compound, symmetry, method, strain at the best simple match to GaN(0001) [%]
La4CoSn, C2/m, r²SCAN, 10.8